{"compound": "reaction TaCp2* + H* → Ta(Cp)* + CpH* on N-terminated ε-TaN(10-11)", "method": "r2SCAN+rVV10//rev-vdW-DF2", "remark": "the same calculation in rev-vdW-DF2 missed its lab check; the barrier may be far too high, as the path may not begin at the reactant's lowest pose", "barrier height from the separately adsorbed reactants [eV]": 3.46}
{"compound": "Hf0.5Zr0.5O2 in the tetragonal P42/nmc structure with Tb replacing 18.8% of the cations, charge-balanced by vacancies on 4.69% of the O sites", "system": "relaxed lattice parameters and positions (zero stress), one Hf13Zr13Tb6O61 SQS, no configurational averaging", "method": "DFT (r2SCAN)", "remark": "the same calculation in r2SCAN+rVV10 missed its lab check; the tetragonal cell is distorted, and is tetragonal only on average; nearer to cubic than to tetragonal", "mean strain-clamped static permittivity, electronic plus ionic": 31.1, "lowest eigenvalue of the clamped static dielectric tensor": 27.5, "intermediate principal clamped static permittivity ε^S": 29.1, "greatest principal value of the static relative permittivity tensor at zero strain change": 36.8}